Computed values

We ran PBE+D3(BJ) on a (11-20) slab of Ga2AlPAs2 (P3m1) (4.0 Å thick) and found that its ionisation energy is 5.4 eV.
When a (100) slab of ferroelectric orthorhombic ZrO2 (10.5 Å thick) is calculated with DFT (LDA), the ionisation energy is 7.6 eV.
When a (11-20) slab of SbAs (R3m) (6.1 Å thick) is calculated with DFT-PBEsol, the ionisation energy is 4.7 eV.
When a sheet of PtO2 (P63mc) (3 layers) is calculated with DFT (LDA) (remark: doubtful), the ionisation energy is 7.2 eV.
We ran r2SCAN+D3(BJ) on a 2D sheet of BiSbSe2Te (R3m) (number of layers: 3) and found that its ionisation energy is 5.5 eV.
We ran DFT-PBE on a (11-20) slab of SiGe3 (P3m1) (film thickness: 8.0 Å, termination: H) and found that its ionisation energy is 4.7 eV.
When a 2D sheet of GeTiO3 (R-3) (number of layers: 2) is calculated with hybrid DFT (HSE06), the ionisation energy is 5.9 eV.
We ran DFT-PBEsol on a (110) film of CdTe (about 12 Å thick) and found that its ionisation energy is 5.3 eV.
We ran HSE06@PBE on a 2D sheet of Ga2SeS (P6_3mc) (number of layers: 2) (remark: doubtful) and found that its ionisation energy is 5.9 eV.
We ran revTPSS on a (001) slab of rock-salt LiCl (12.7 Å thick) and found that its ionisation energy is 7.1 eV.
We ran PBEsol+D3 on a (100) slab of Cd5Se2Te3 (I-4m2) (6.7 Å thick) and found that its ionisation energy is 5.3 eV.
We ran HSE06@PBE on a 2D sheet of WMo2S6 (Cm) (number of layers: 2) (remark: doubtful) and found that its ionisation energy is 5.6 eV.